Calculated properties

Compound	Method	Remark	Gibbs adsorption energy within the harmonic approximation at 200 °C and 10 Pa [eV]	Gibbs adsorption energy within the harmonic approximation at 300 °C and 10 Pa [eV]	Gibbs adsorption energy within the harmonic approximation at 400 °C and 10 Pa [eV]
SiO adsorbed on Ir(111)	RPBE//rev-vdW-DF2	the same calculation in rev-vdW-DF2 missed its lab check on binding energies	-1.36	-1.13	-0.89